Simulation summary

compound; space group; method; result
tetragonal CrPd6Te2; I4mm, tetragonal; DFT-r2SCAN; "nearest-neighbour Pd–Te distance 2.62 angstrom; nearest-neighbour Cr–Pd distance 2.73 angstrom; nearest-neighbour Pd–Pd distance 2.76 angstrom"
orthorhombic TlCdVF6; Imma, orthorhombic; r²SCAN+U; "nearest-neighbour V–F distance 1.91 angstrom; nearest-neighbour Cd–F distance 2.15 angstrom; nearest-neighbour Tl–F distance 2.87 angstrom"
BaLaAgTe2S; Cmcm; r²SCAN+rVV10; "nearest-neighbour Ag–S distance 2.64 angstrom; nearest-neighbour Ag–Te distance 2.79 angstrom; nearest-neighbour La–S distance 2.94 angstrom; nearest-neighbour Ba–S distance 3.24 angstrom"
tetragonal V6MoMn; P4/mmm, tetragonal; DFT-r2SCAN; "nearest-neighbour V–Mn distance 2.57 angstrom; nearest-neighbour V–V distance 2.57 angstrom; nearest-neighbour V–Mo distance 2.60 angstrom"
tetragonal IrPd4Pt15; P4/mmm, tetragonal; DFT-r2SCAN; "nearest-neighbour Ir–Pt distance 2.75 angstrom; nearest-neighbour Pt–Pt distance 2.75 angstrom; nearest-neighbour Pd–Pt distance 2.77 angstrom"
tetragonal ScZr2Co3; P4/mmm, tetragonal; DFT-r2SCAN; "nearest-neighbour Zr–Co distance 2.72 angstrom; nearest-neighbour Sc–Co distance 2.80 angstrom"
hexagonal Sr2Cu6P3; P-62m, hexagonal; DFT-r2SCAN; "nearest-neighbour Cu–P distance 2.29 angstrom; nearest-neighbour Sr–Cu distance 3.12 angstrom"
tetragonal Sc2WSi2; P4/mbm, tetragonal; DFT-r2SCAN; "nearest-neighbour Si–Si distance 2.43 angstrom; nearest-neighbour W–Si distance 2.62 angstrom; nearest-neighbour Sc–Si distance 2.65 angstrom"
rhombohedral K2CoBr6; R-3m, rhombohedral; r²SCAN+U+rVV10; "nearest-neighbour Co–Br distance 2.46 angstrom; nearest-neighbour K–Br distance 3.55 angstrom"
monoclinic Rb3Sm2HoTe6; C2/m, monoclinic; r²SCAN+rVV10; "nearest-neighbour Ho–Te distance 3.09 angstrom; nearest-neighbour Sm–Te distance 3.15 angstrom; nearest-neighbour Rb–Te distance 3.60 angstrom"
triclinic Pb2HgCrO6; P-1, triclinic; r²SCAN+rVV10; "nearest-neighbour Cr–O distance 1.64 angstrom; nearest-neighbour Hg–O distance 1.99 angstrom; nearest-neighbour Pb–O distance 2.25 angstrom"
orthorhombic Sc2Ir3Si5; Ibam, orthorhombic; DFT-r2SCAN; "nearest-neighbour Ir–Si distance 2.28 angstrom; nearest-neighbour Sc–Si distance 2.88 angstrom"
tetragonal Y5SnS4; I4/m, tetragonal; DFT-r2SCAN; "nearest-neighbour Y–S distance 2.77 angstrom; nearest-neighbour Y–Sn distance 2.85 angstrom"
orthorhombic Sr5Ag2Ga2; Cmce, orthorhombic; DFT-r2SCAN; "nearest-neighbour Ga–Ga distance 2.55 angstrom; nearest-neighbour Sr–Ag distance 3.28 angstrom; nearest-neighbour Sr–Ga distance 3.33 angstrom"
orthorhombic Ba4LaNb3O12; Fmm2, orthorhombic; DFT-r2SCAN; "nearest-neighbour Nb–O distance 1.92 angstrom; nearest-neighbour La–O distance 2.30 angstrom; nearest-neighbour Ba–O distance 2.76 angstrom"
trigonal Ti3TaGa2N2; P3m1, trigonal; DFT-r2SCAN; "nearest-neighbour Ti–N distance 2.06 angstrom; nearest-neighbour Ta–N distance 2.18 angstrom; nearest-neighbour Ti–Ga distance 2.76 angstrom"
La2PdGa3Ge4; P-4m2; DFT-r2SCAN; "nearest-neighbour Ga–Ge distance 2.47 angstrom; nearest-neighbour Pd–Ge distance 2.60 angstrom; nearest-neighbour La–Pd distance 3.29 angstrom"
hexagonal Cd5(AsO4)3Cl; P63/m, hexagonal; DFT-r2SCAN; "nearest-neighbour As–O distance 1.67 angstrom; nearest-neighbour Cd–O distance 2.23 angstrom; nearest-neighbour Cd–Cl distance 2.62 angstrom"
Co6BP; C2; DFT-r2SCAN; "nearest-neighbour Co–B distance 2.08 angstrom; nearest-neighbour Co–P distance 2.19 angstrom"
cubic ordered Zr0.25Ti0.75N; Pm-3m, cubic; DFT-r2SCAN; "nearest-neighbour Ti–N distance 2.17 angstrom; nearest-neighbour Zr–N distance 2.17 angstrom"
orthorhombic RbLaNb2O7; Imma, orthorhombic; DFT-r2SCAN; "nearest-neighbour Nb–O distance 1.77 angstrom; nearest-neighbour La–O distance 2.35 angstrom; nearest-neighbour Rb–O distance 2.91 angstrom"
monoclinic KYbBr3; Cm, monoclinic; r²SCAN+rVV10; "nearest-neighbour Yb–Br distance 2.80 angstrom; nearest-neighbour K–Br distance 3.47 angstrom"
rhombohedral Mn2HfTiO6; R3, rhombohedral; r²SCAN+U; "nearest-neighbour Ti–O distance 1.90 angstrom; nearest-neighbour Hf–O distance 2.01 angstrom; nearest-neighbour Mn–O distance 2.10 angstrom"
AgInAl4Te8; C2; r²SCAN+rVV10; "nearest-neighbour Al–Te distance 2.58 angstrom; nearest-neighbour Ag–Te distance 2.77 angstrom; nearest-neighbour In–Te distance 2.82 angstrom"
Sc2MnPd5; Pbam; DFT-r2SCAN; "nearest-neighbour Mn–Pd distance 2.67 angstrom; nearest-neighbour Sc–Pd distance 2.75 angstrom"
hexagonal GdPtAs; P63/mmc, hexagonal; DFT-r2SCAN; "nearest-neighbour Pt–As distance 2.49 angstrom; nearest-neighbour Gd–Pt distance 3.07 angstrom; nearest-neighbour Gd–As distance 3.08 angstrom"
monoclinic C15H10O6Zn; P2/c, monoclinic; r²SCAN+rVV10; "nearest-neighbour H–O distance 0.99 angstrom; nearest-neighbour H–C distance 1.08 angstrom; nearest-neighbour C–O distance 1.23 angstrom; nearest-neighbour C–C distance 1.38 angstrom; nearest-neighbour Zn–O distance 1.96 angstrom"
monoclinic Ag4Zn2Al3; C2/m, monoclinic; DFT-r2SCAN; "nearest-neighbour Ag–Al distance 2.60 angstrom; nearest-neighbour Ag–Zn distance 2.76 angstrom"
orthorhombic Hf2Mn2In; Cmmm, orthorhombic; DFT-r2SCAN; "nearest-neighbour Mn–Mn distance 2.62 angstrom; nearest-neighbour Mn–In distance 2.73 angstrom; nearest-neighbour Hf–Mn distance 2.83 angstrom"
Al2(SO4)(OH)3Cl·6H2O; C2/c; r²SCAN+rVV10; "nearest-neighbour H–O distance 0.96 angstrom; nearest-neighbour S–O distance 1.48 angstrom; nearest-neighbour Al–O distance 1.85 angstrom; nearest-neighbour H–Cl distance 2.04 angstrom"
trigonal LiSbTeO6; P-31c, trigonal; DFT-r2SCAN; "nearest-neighbour Te–O distance 1.94 angstrom; nearest-neighbour Sb–O distance 2.00 angstrom; nearest-neighbour Li–O distance 2.29 angstrom"
NbV8Al2; C2/m; DFT-r2SCAN; "nearest-neighbour V–V distance 2.56 angstrom; nearest-neighbour Nb–V distance 2.61 angstrom; nearest-neighbour V–Al distance 2.63 angstrom"